DFT results

[PET-OMat-S (machine-learned potential)] FeCo4Pd3B8 (P1): GH = 91.79 GPa, VRH Young's modulus = 246.5 GPa, Γ-point frequency of the computational cell's topmost phonon branch = 788.9 cm⁻¹, CoPdB2–FeCoB2 mixing energy (P21/c endmembers as reference) = 5.913 meV/atom, polycrystalline Poisson's ratio ν (Hill average) = 0.343, longitudinal sound speed in the polycrystalline material = 6.832 km s⁻¹